Compound, Method, Activation barrier for insertion [kJ mol⁻¹], ΔE of reaction [kJ mol⁻¹], S–T gap of the attacking species [kJ mol⁻¹]
pathway for Al(CH3) insertion into the H3C-SiH3 bond, ωB97M-V (PySCF), 132.27, -102.18, 222.65